Simulation summary

Calculations on La2Co2In (Immm, orthorhombic) with r2SCAN + spin-orbit coupling yield an orbital moment μ_L of Co for spins parallel to [1 −0.26 0] of 0.081 μ_B.